Simulation summary

FeSi-type RuGe, substitutional Mn impurity at the Ru site, 1 of 16 replaced | PBEsol (remark: doubtful: the moment doesn't fit the electron count, so bands are partly filled on this k-mesh) | total magnetic moment per cell: 2.868 Bohr magnetons | maximum site-projected spin moment: 2.679 Bohr magnetons